DFT results

At the PBEsol level, the (010) face of dicadmium stannate (Cd<sub>2</sub>SnO<sub>4</sub>) (No. 55) (10.0 Å thick) shows an electron affinity of 5.28 eV.

According to r²SCAN, V<sub>Si</sub><sup>0</sup> (site 2 of 3) in HfSiC<sub>2</sub> (No. 156) (36-atom supercell) has a theoretical energy gap between occupied and unoccupied states of 0.151 eV.

At the PBE level, the (111) face of nickel (Ni) (No. 225) (4.1 Å thick) shows a surface formation energy of 1.89 J/m2. As measured, Ni (Fm-3m) has a mean surface energy of 2.28 J/m².

At the PBE+D3 level, SnSSe (No. 12) shows a theoretical minimum direct energy gap of 0.935 eV.

At the HSE06@PBE level, the α-quartz-type carbon dioxide(0001) surface (4.6 Å thick) shows a theoretical minimum direct energy gap of 7.775 eV.

At the PBE+D3(BJ) level, the (110) surface of Na2HgO2 (I4/mmm) (9.8 Å film) shows an electron affinity of 2.88 eV.

At the PBEsol level, LuScGa<sub>2</sub>O<sub>6</sub> (No. 164) shows a formation energy of -2.85 eV per atom.

According to WC, the Fe<sub>5</sub>Co<sub>4</sub>Ni(110) surface (No. 123) (4.0 Å thick) has a theoretical E<sub>gap</sub> of 0.00 eV.

According to PBE, the RuRhO<sub>4</sub>(001) surface (No. 14) (10.3 Å thick) has a vacuum work function of 5.42 eV.

According to SevenNet-0 (machine-learned potential), Ag<sub>3</sub>In<sub>2</sub>BiO<sub>6</sub> (No. 12) has an arithmetic mean of the Voigt and Reuss shear moduli of 19.85 GPa, a modulus of elasticity (Hill average) of 55.60 GPa, a highest Gamma-point phonon wavenumber of the calculated cell of 512.0 1/cm, a ν<sub>H</sub> of 0.401, a longitudinal sound speed in the polycrystalline material of 4.073 km s⁻¹ and a transverse wave speed c<sub>T</sub> in a polycrystalline solid of 1.657 km s⁻¹.

According to PBE, the (001) surface of rock-salt TiN (Fm-3m) (10.6 Å film) has a vacuum work function of 2.91 eV. Experimentally, TiN (Fm-3m) has a work function of 4.6 eV.

At the LDA level, PbCdTe2 (R-3m) shows a DOS within ~0.2 eV of E<sub>F</sub> of 0.165 states/eV per atom and an average Fermi velocity of 5.235 10⁵ m/s.